Computed values

At the r2SCAN meta-GGA level, TiZr (space group Amm2, orthorhombic) shows a Zr 4d orbital occupancy per atom of 3.2, a barycentre of the filled part of the Zr 4d band referenced to the Fermi energy of -1.57 eV, a Ti 3d orbital occupancy per atom of 2.9 and a barycentre of the filled part of the Ti 3d band referenced to the Fermi energy of -1.32 eV.
According to r2SCAN meta-GGA, GaSnSr (space group P3m1, trigonal) has a Ga 4s orbital occupancy per atom of 1.3, a barycentre of the filled part of the Ga 4s band referenced to the Fermi energy of -6.67 eV, a Ga 4p orbital occupancy per atom of 2.5, a barycentre of the filled part of the Ga 4p band referenced to the Fermi energy of -2.73 eV, a Sn 5s orbital occupancy per atom of 1.3 and a barycentre of the filled part of the Sn 5s band referenced to the Fermi energy of -7.81 eV.
According to r2SCAN meta-GGA, Ta6PtSn (space group Pm-3) has a Sn 5p orbital occupancy per atom of 2.9 and a barycentre of the filled part of the Sn 5p band referenced to the Fermi energy of -4.10 eV.
According to r2SCAN+rVV10, Hg3RuO2F6 (space group P-3m1) has a Hg 5d orbital occupancy per atom of 9.8, a DOS-weighted average of E − E_VBM over occupied Hg 5d states of -6.21 eV, a Ru 4d orbital occupancy per atom of 5.6, a DOS-weighted average of E − E_VBM over occupied Ru 4d states of -4.00 eV, an O 2p orbital occupancy per atom of 5.1 and a DOS-weighted average of E − E_VBM over occupied O 2p states of -4.25 eV.